Simulation summary

the gas-phase reaction SiH2Cl2 → SiHCl + HCl was studied in ωB97M(2)//PBE0-D3(BJ), where its enthalpy of reaction at 298 K equals 277.6 kJ mol⁻¹.